compound	symmetry	functional	result
RbTbIn2I6	R3	r²SCAN+rVV10	5p-projected electron count per I site in the occupied bands 5.4; barycentre of the filled part of the I 5p band referenced to the valence band edge Ev -2.18 eV
MoNi6Zn	P4/mmm	r2SCAN meta-GGA	mean atoms-in-molecules (AIM) charge on Mo 0.80 e; mean atoms-in-molecules (AIM) charge on Ni -0.19 e; mean atoms-in-molecules (AIM) charge on Zn 0.31 e